DFT results

When Ba3Ti2SnO9 [Cmmm] (-0.75% biaxial strain in the (010) plane) is calculated with DFT-PBEsol, the elastic strain energy is 1.834 meV atom⁻¹ and the average in-plane normal stress (+ tensile, − compressive) is -2.763 GPa.
We ran DFT-PBEsol on zirconia (ZrO₂) [P4₂/nmc] (+3.6% (001) biaxial strain) and found that its elastic strain energy is 47.37 meV atom⁻¹ and its average in-plane normal stress (+ tensile, − compressive) is 18.11 GPa.
When SnSi4 [Cm] (+0.5% biaxial strain in the (010) plane) is calculated with DFT-PBE, the elastic strain energy is 0.598 meV atom⁻¹ and the average in-plane normal stress (+ tensile, − compressive) is 0.830 GPa.
When PdPb4 [Ccce] (+0.5% uniaxial strain along [010]) is calculated with EAM (force field), the elastic strain energy is 0.018 meV atom⁻¹ and the applied uniaxial stress (σ > 0 for tension) is 0.043 GPa.